First-principles data

| formula | symmetry | functional | density of states at the Fermi level [per eV per atom] |
|---|---|---|---|
| hexagonal La₃Ir₂CuIn₃ | P-62m, no. 189 | r2SCAN | 0.64 |
| hexagonal La₃Mg₂Pd₃ | P6₃/mcm, no. 193 | r2SCAN | 0.76 |
| Hf3TaAl8 | R3m | r2SCAN | 0.43 |
| orthorhombic CaAuZn₄ | Cmcm, no. 63 | r2SCAN | 0.44 |
| orthorhombic MgPdTe | Pnma, no. 62 | r2SCAN | 0.021 |
| hexagonal HfBe₅ | P6/mmm, no. 191 | r2SCAN | 0.25 |
| Zr5Zn4Al | P4/mmm | r2SCAN | 0.44 |
| SrPtCuAl5 | Imm2 | r2SCAN | 0.26 |
| hexagonal LaNb₆Sn₆ | P6/mmm, no. 191 | r2SCAN | 0.25 |
| tetragonal Ba₂PdZn₃Ge₄ | P-4m2, no. 115 | r2SCAN | 0.37 |
| orthorhombic BaMgPd | Pnma, no. 62 | r2SCAN | 0.42 |
| monoclinic CoRh₂IrO₈ | P2/m, no. 10 | r²SCAN+U | 0.41 |
| hexagonal LaPt₄B | P6/mmm, no. 191 | r2SCAN | 0.28 |
| La3CO2 | Immm | r2SCAN | 0.26 |
| orthorhombic La₂MoN₃ | Immm, no. 71 | r2SCAN | 0.45 |
| rhombohedral Sc₄Pd₂AuGa | R-3m, no. 166 | r2SCAN | 0.62 |
| monoclinic LaAu₃Ge₂ | C2/m, no. 12 | r2SCAN | 0.28 |
| tetragonal La₂Zn₅Si₃ | P4mm, no. 99 | r2SCAN | 0.19 |
| orthorhombic NbCo₆Al₅ | Cmmm, no. 65 | r2SCAN | 0.34 |
| trigonal SrGa₂H₂ | P-3m1, no. 164 | r2SCAN | 0.033 |
| orthorhombic CeAcVN₄ | Cmcm, no. 63 | r2SCAN | 0.066 |
| Ti2SbP | R3m | r2SCAN | 0.19 |
| orthorhombic Y₃Sb₂Se | Immm, no. 71 | r²SCAN+rVV10 | 0.28 |
| tetragonal Ni₄Cu₃Si | I4/mmm, no. 139 | r2SCAN | 0.39 |